Computed values

We ran ωB97M-V/SMD//B3LYP-D4 with 12 explicit outer waters on [Fe(C₄H₅NO₄)(H₂O)₃]⁺ dissolved in water (octahedral, sextet, ligand bound by 1 amine N and 2 carboxyl O; ligand, in any protonation state: iminodiacetate) and found that its total charge on the outer waters from IAO population analysis is 0.36 e.
We ran r²SCAN + one-dimensional multiphonon theory with HSE06 coupling on Sn on Hf's site next to interstitial Li in monoclinic HfO2 in P21/c (net spin 0 μB at charge +1 and 1 μB at charge 0) (remark: one charge is never the lowest (negative U); from an extrapolated curve; near or past the s-wave limit, so it only shows fast capture; such values missed their lab check badly, and real capture can be far faster) and found that its electron capture cross section by direct multiphonon emission at room temperature for the defect in charge state +1 is 4.8e-13 cm².
When the reaction Ir(C2H4)2(acac)* → Ir(C2H4)2* + acac* on Ir(111) precovered with 7.4 Si per nm² (1.61 nm² cell, acac: acetylacetonate) is calculated with RPBE//rev-vdW-DF2 (remark: the clean surface's value is doubtful), the transition-state destabilization relative to the clean surface, both energies referenced to the gas (positive = less stable) is -1.35 eV.
When a Rh_{Mg} center in periclase (MgO) (in its lowest form at each charge) is calculated with HSE06 (remark: the supercell may bias an open shell's anisotropy; not checked against measurements), the formation energy shift per percent of tensile biaxial (001) strain, q = -1, at E_F = E_V is -128 meV/% and the formation energy strain slope, uniaxial tension ∥ [110], q = -1, E_F − E_VBM = 0 is -61 meV/%.
When the ligand transfer F* + BF2Cl → Cl* + BF3, which hands Cl to a top La atom (originally bonded to 9 F) on LaF₃(0001) (1.33 nm² cell) is calculated with r²SCAN+rVV10 (remark: this method missed its lab check on barriers; a higher saddle may lie on the way; a lower path may exist; a more strongly bound state lies off this path), the E_a,overall (largest rise from any state to a later one, incl. desorption) is 0.59 eV.
When the first transition state in the aqueous cleavage of the Al-O bond of Al(OH)F(H2O)-OAl(OH)2(H2O) (a cluster model of Al2O3) by HF2⁻ (3 further explicit waters, etchant at 1 mol/L, a path on which the metal first binds the new group; at this point: Al-F forms) is calculated with B3LYP-D4/C-PCM, the d(Al–O) for the bond to the leaving group is 1.791 Å, the imaginary frequency (absolute value) is 91 cm-1, the forming Al–F bond distance is 2.645 Å and the entering group–reaction centre–leaving group angle is 80 deg.
We ran PBEsol ΔSCF on HSE06 geometries on an O atom (bonded to 2 Ge at 1.69 to 1.88 Å with an angle of 122°; 1.9 Å from the defect's centre; 5.3 Å into the amorphous GeO2 from the interface) at a Ge dangling bond (backed by three O) (charge -1; 3.4 Å into the amorphous GeO2 from the interface) in a stack of GeO₂ film on the Ge(001) substrate (remark: atoms' shifts narrowly missed their lab check; one small model of the interface) and found that its change in the same atom's O 1s binding energy on introducing the defect is -1.79 eV, its initial-state part of the defect-induced O 1s BE shift (same atom, with vs. without the defect) is -1.38 eV and its contribution of final-state screening to the oxygen 1s XPS shift compared with the same atom without the defect is -0.41 eV.
We ran DD-PBE0 on O interstitial in amorphous Ga-Zn-O (Ga:Zn = 5:1) (at a site where it rests at charge 0 as a peroxide ion, with O bonded to Ga at 1.94 Å, Ga at 2.03 Å, and O bonded to Ga at 1.91 Å, Ga at 2.08 Å) (remark: a learned potential made the glass; not checked against measurements, and a related check on crystals missed; a single hole may be bound too weakly; one site in one model; a lower form of another sort isn't counted) and found that its effective correlation energy U_eff is -1.13 eV.